| Compound | Symmetry | System | Functional | Density of states within about 0.4 eV of the Fermi level [states/eV per atom] |
|---|---|---|---|---|
| La8IrRuZn6 | Cmmm | at 2 GPa | OFR2 | 0.762 |
| HfCo6Ge6 | P6/mmm | - | PBEsol | 0.696 |